DFT results

α-cristobalite SiO2(101) slab bearing 4.9 single silanols (≡Si-OH) per square nanometer of surface, band of the antisymmetric deformation of CH3 bonded to C (2 modes per cell) at the reacting site after the step O-SiMe3* + ZnEt2 → O-ZnEt* + SiMe3Et (earlier: SiMe3(NMe2) binds at O-H and loses NMe2 as HNMe2), 1.6 nm² cell by r2SCAN+rVV10 (remark: such values missed their lab check in r2SCAN+rVV10; the product may have lower forms) → harmonic wavenumber of the band's lowest mode 1483 cm-1, harmonic wavenumber of the band's highest mode 1504 cm-1